Simulation summary

Q: What does r2SCAN+rVV10 give for the reaction Y-O-H* + SiMe3(NMe2) → Y-O-SiMe3* + HNMe2 (next cycle's ligand exchange; following O-H* + YCp3 → O-Y(C5H5)2* + CpH and then O-Y(C5H5)2* + H2O → O-Y(C5H5)(OH)* + CpH and then O-Y(C5H5)(OH)* + H2O → O-Y(OH)2* + CpH; the grafted Y is bonded to three O and one OH of the surface) on low-cristobalite SiO2(101) carrying 4.9 single (Q³) SiOH groups per 100 Å² (calculated in a cell of 1.63 square nanometers) (remark: not checked against measurements; a surface group had already gained or lost an atom, unlike in the equation; the reference surface relaxed to a lower form; the starting fragment isn't quite the equation's)?
A: The adsorption energy before reaction (negative if bound) is -0.87 eV, the reaction energy (from the separated reactants to the separated products) is -0.98 eV, the reaction energy (from the separated reactants to the separated products, at the best site found) is -1.03 eV, the reaction energy (from the separated reactants to the adsorbed products, before desorption) is -1.33 eV and the desorption energy of the gaseous product is 0.35 eV.